DFT results

crystal	symmetry	system	functional	theoretical bandgap energy [eV]
orthorhombic TiNiSi	Pnma	(100) surface, 9.2 Å film	PBEsol	0.00
ordered Na$_{1.5}$Li$_{1.5}$Sb	P3m1, no. 156	(11$\bar{2}$0) surface, 12.7 Å thick film	PBE	0.75